First-principles data

According to r2SCAN, a (100)-oriented tetragonal copper cadmium germanium selenide surface (5.7 Å film) has a VBM depth below vacuum of 5.42 eV.

According to PET-OMat-S (machine-learned potential), Hf2Zr3N5 (Immm) has a V/N of 11.9 A^3/atom.

At the PBEsol level, Br substituting for Se in a sheet of TaWS3Se (25% Br) shows a thickness excluding van der Waals radii of 3.336 Å, an average distance from the dopant site to its 3 nearest neighbors of 2.624 Å and a per-atom area change ΔA/A_0 of -0.198 %.

According to r2SCAN+rVV10+SOC, a 2D sheet of HfSTe (P3m1) (3 layers) (remark: doubtful) has a work function Φ of 4.84 eV.

According to r2SCAN, an Al_Zn center (site 2 of 2) in ZnCdS2 (R3m) (1 in 8) has a substitution energy E_sub of 0.81 eV.

At the LDA level, a (0001)-oriented corundum-type gallium(III) oxide surface (6.7 Å film) shows a VBM depth below vacuum of 7.51 eV.

At the PBE level, the (010) surface of VTaO4 (Cmmm) (10.1 Å film) shows a surface energy of 0.51 J/m2.

At the LDA level, Ta5As4 (I4/m) (remark: doubtful: it includes the strain energy of another functional's geometry) shows a ΔE_f of -0.56 eV per atom.

According to PW91, Fe5Ti3 (Im-3m) has a N(E) within ~0.4 eV of E_F of 0.672 states/eV per atom, a spin polarisation of the electronic states near the Fermi level of 22.88 % and a largest single-site spin moment (m_max) of 2.430 μB.

According to revPBE, a (001)-oriented VTiSi4 surface (P2/c) (6.1 Å film) (remark: doubtful: it includes the strain energy of another functional's geometry) has a surface energy of 2.28 J/m2.

At the PBE level, a (010)-oriented Mg2PdPt surface (C2/m) (7.5 Å film) shows a N(E) within ~0.2 eV of E_F of 0.412 states/eV per atom.

At the PBEsol level, the (0001) surface of β-Ge3N4 (P63/m) (4.6 Å film) shows an average nearest-neighbor distance of 1.804 Å, a separation of the film's two opposite outermost atomic planes of 3.886 Å and a minimum atomic pair distance r_min of 1.750 Å.

At the rev-vdW-DF2 level, Bi substituting for Ge in WGeSi (I4mm) (1 in 9) shows a N(E) within ~0.4 eV of E_F of 0.218 states/eV per atom.

According to PBE, GaV6Si (Pm-3) has a largest single-site spin moment (m_max) of 0.171 μB.

According to LDA, a (11-20)-oriented GaTlPAs surface (P3m1) (10.2 Å film) has a theoretical minimum vertical band gap of 0.611 eV.

At the PBE level, GaInSc2N4 (R-3m) shows a theoretical max. energy gap near E_F of 1.702 eV and a theoretical occupied-unoccupied gap of 1.702 eV.

At the PBEsol level, TaTiSi4 (Amm2) shows a V/N of 14.2 A^3/atom.

According to PBEsol, Sc2SrBa2S6 (I4mm) has a direction-averaged hole mass m_h (harmonic mean) of 0.592 m0.

According to PBEsol, the (100) surface of Pb3Sn2SeTe4 (I4mm) (6.7 Å film) has an electron affinity (EA) of 4.19 eV.

At the AM05 level, the (010) surface of ScTiN2 (Pmmn) (8.8 Å film) shows a work function Φ of 2.68 eV.

According to LDA, a neutral V_Ti center in TiHfN (Cmmm) (24-atom cell, from the pure elements) (remark: doubtful: it includes the strain energy of another functional's geometry) has an E_f of 4.04 eV.

According to rSCAN, a (11-20)-oriented wurtzite gallium(III) phosphide surface (P63mc) (3.8 Å film) (remark: doubtful: it includes the strain energy of another functional's geometry) has a surface energy of 0.67 J/m2. Measurements on GaP (F-43m) find a surface energy of 2 J/m² (single crystal, (111) face, indentation bend fracture).

According to PBE, a neutral B_P center (site 2 of 2) in boron phosphide (P-6m2) (36-atom cell) (remark: doubtful) has a total magnetic moment per cell of 0.148 μB and a largest single-site spin moment (m_max) of 0.015 μB.

At the PBE level, a (010)-oriented Nb3CN2 surface (Immm) (8.8 Å film) shows a work function Φ of 3.29 eV.